crystal; symmetry; functional; ordinary index n_o at 589 nm (E ⊥ c); index of refraction for c-polarized light (589 nm)
GdCuOSe; P4/nmm; r2SCAN shifted to the HSE06 gap; 2.88; 2.74